First-principles data

When zirconium pentatelluride (ZrTe₅) (space group Cmcm, No. 63) is calculated with r2SCAN+D4, the density ρ is 5.87 g/cm^3, the energy relative to competing phases is -25 meV/atom and the density of states at the Fermi energy is 0.02 per eV per atom. In experiments on it, the density is 6.102 g/cm³ (X-ray lattice constants).